First-principles data

| Crystal | Space group | Case | Theory | Density of electronic states g(E) within roughly 0.2 eV on either side of the Fermi level [states/eV per atom] |
|---|---|---|---|---|
| Hf2OS | P63/mmc | on the lattice of Hf2CS | LDA | 0.813 |